bare monoclinic ZrO2(-111), ordered monolayer of the thiol C12H10S (R-SH → RS* + H*, R = biphenyl-4-yl, H* on a surface anion), 4.51 molecules per nm², 2 per cell
functional: rev-vdW-DF2
remark: this kind of calculation missed its lab check; such tilts were far too large; protons moved, so the layer isn't quite the equation's product
tail tilt ⟨θ⟩ from the surface normal: 28 deg

α-cristobalite SiO<sub>2</sub>(101) surface with 4.9 single silanol groups per nm², ordered monolayer of the aminosilane C16H21NSi (O-H* + R-SiMe2(NMe2) → O-SiMe2R* + HNMe2, R = biphenyl-4-yl), 2-molecule cell, 2.45 molecules/nm²
functional: rev-vdW-DF2
remark: this kind of calculation missed its lab check; such tilts were far too large
tail tilt ⟨θ⟩ from the surface normal: 54 deg

bare Cu(100), ordered monolayer of the carboxylic acid C7H6O2 (R-COOH → RCOO* + ½ H2, R = phenyl), 5.26 molecules per nm², 2 per cell
functional: rev-vdW-DF2
remark: this kind of calculation missed its lab check; such tilts were far too large
tail tilt ⟨θ⟩ from the surface normal: 11.5 deg

clean α-Al<sub>2</sub>O<sub>3</sub>(0001) surface, ordered monolayer of the sulfonic acid C18H38O3S (R-SO3H → RSO3* + H*, R = octadecyl, H* on a surface anion), 2-molecule cell, 3.41 molecules/nm²
functional: rev-vdW-DF2
remark: this kind of calculation missed its lab check; such tilts were far too large
tail tilt ⟨θ⟩ from the surface normal: 52.5 deg

bare Au(111), ordered monolayer of the carboxylic acid C5H10O2 (R-COOH → RCOO* + ½ H2, R = butyl), 3.92 molecules per nm², 2 per cell
functional: rev-vdW-DF2
remark: this kind of calculation missed its lab check; such tilts were far too large; without the herringbone reconstruction
tail tilt ⟨θ⟩ from the surface normal: 62 deg

unmodified molybdenum (110), ordered monolayer of the alkyne C6H10 (R-C≡CH → RCC* + ½ H2, R = butyl), 2-molecule cell, 4.09 molecules/nm²
functional: rev-vdW-DF2
remark: this kind of calculation missed its lab check; such tilts were far too large
tail tilt ⟨θ⟩ from the surface normal: 41 deg

clean (001) surface of monoclinic HfO<sub>2</sub>, ordered monolayer of the carboxylic acid C11H5F17O2 (R-COOH → RCOO* + H*, R = 1H,1H,2H,2H-perfluorodecyl, H* on a surface anion), 2-molecule cell, 2.53 molecules/nm²
functional: rev-vdW-DF2
remark: this kind of calculation missed its lab check; such tilts were far too large; includes a rearrangement of the surface
tail tilt ⟨θ⟩ from the surface normal: 47.5 deg

clean (001) surface of monoclinic WO<sub>3</sub>, ordered monolayer of the thiol C18H38S (R-SH → RS* + H*, R = octadecyl, H* on a surface anion), 2-molecule cell, 3.69 molecules/nm²
functional: rev-vdW-DF2
remark: this kind of calculation missed its lab check; such tilts were far too large; protons moved, so the layer isn't quite the equation's product
tail tilt ⟨θ⟩ from the surface normal: 50 deg

pristine (101) face of TiO<sub>2</sub> in the anatase structure, ordered monolayer of the amine C12H27N (R-NH2 → RNH2*, R = dodecyl), 2-molecule cell, 5.17 molecules/nm²
functional: rev-vdW-DF2
remark: this kind of calculation missed its lab check; such tilts were far too large
tail tilt ⟨θ⟩ from the surface normal: 26 deg

clean Cu<sub>2</sub>O(111), ordered monolayer of the thiol C11H24S (R-SH → RS* + H*, R = undecyl, H* on a surface anion), 3-molecule cell, 4.84 molecules/nm²
functional: rev-vdW-DF2
remark: this kind of calculation missed its lab check; such tilts were far too large; a non-stoichiometric surface may be more stable; the molecules pull a cation off the surface, and may etch it
tail tilt ⟨θ⟩ from the surface normal: 33 deg

clean TiN(100), ordered monolayer of the thiol C12H10S (R-SH → RS* + ½ H2, R = biphenyl-4-yl), 2-molecule cell, 3.2 molecules/nm²
functional: rev-vdW-DF2
remark: this kind of calculation missed its lab check; such tilts were far too large
tail tilt ⟨θ⟩ from the surface normal: 49 deg

unmodified ruthenium (0001), ordered monolayer of the alcohol C4H10O (R-OH → RO* + ½ H2, R = butyl), 2-molecule cell, 4.54 molecules/nm²
functional: rev-vdW-DF2
remark: this kind of calculation missed its lab check; such tilts were far too large
tail tilt ⟨θ⟩ from the surface normal: 40 deg

unmodified tungsten (110), ordered monolayer of the thiol C6H6S (R-SH → RS* + ½ H2, R = phenyl), 2-molecule cell, 4.72 molecules/nm²
functional: rev-vdW-DF2
remark: this kind of calculation missed its lab check; such tilts were far too large
tail tilt ⟨θ⟩ from the surface normal: 11.5 deg

dimerized Si(100)-(2×1) with each dimer atom's dangling bond saturated by one H, ordered monolayer of the alkyne C12H5F17 (Si-H* + R-C≡CH → Si-CH=CHR*, R = 1H,1H,2H,2H-perfluorodecyl), 2-molecule cell, 3.38 molecules/nm²
functional: rev-vdW-DF2
remark: this kind of calculation missed its lab check; such tilts were far too large
tail tilt ⟨θ⟩ from the surface normal: 35.5 deg